{"compound": "CuAuC8N6", "space_group": "Cm", "method": "PBEsol+D3", "remark": "doubtful: it includes the strain energy of another functional's geometry", "energy of mixing from CuC4N3 and AuC4N3 in the Ima2 structure [meV/atom]": 14.04}